Simulation summary

HSE06 hybrid DFT gives L21 Ni₂ZnGe (remark: not checked against measurements) a product ρλ of resistivity and mean free path (constant mean free path) of 7.19 ×10⁻¹⁶ Ω m². TASK predicts that 211 MAX phase vanadium aluminum carbide (remark: not checked against measurements) has a product ρλ of resistivity and mean free path (constant mean free path, along a) of 8.78 ×10⁻¹⁶ Ω m², a product ρλ of resistivity and mean free path (constant mean free path, along c) of 31.2 ×10⁻¹⁶ Ω m² and a product ρλ of resistivity and mean free path (constant mean free path, averaged over directions) of 11.5 ×10⁻¹⁶ Ω m². HSE06 hybrid DFT predicts that PtSn4-type IrSn₄ (r²SCAN meta-GGA geometry, axes labelled b, a, c from longest to shortest) has a product ρλ of resistivity and mean free path (constant mean free path, along a) of 17.8 ×10⁻¹⁶ Ω m², a product ρλ of resistivity and mean free path (constant mean free path, along b) of 24.8 ×10⁻¹⁶ Ω m², a product ρλ of resistivity and mean free path (constant mean free path, along c) of 18.5 ×10⁻¹⁶ Ω m² and a product ρλ of resistivity and mean free path (constant mean free path, from the conductivity's mean over directions) of 19.9 ×10⁻¹⁶ Ω m². r2SCAN meta-GGA gives intermetallic BaAg₂ [P6/mmm, No. 191] (relaxed using the r2SCAN functional) a product ρλ of resistivity and mean free path (constant mean free path, along a) of 19.7 ×10⁻¹⁶ Ω m², a product ρλ of resistivity and mean free path (constant mean free path, along c) of 33.0 ×10⁻¹⁶ Ω m² and a product ρλ of resistivity and mean free path (constant mean free path, from the conductivity's mean over directions) of 22.7 ×10⁻¹⁶ Ω m².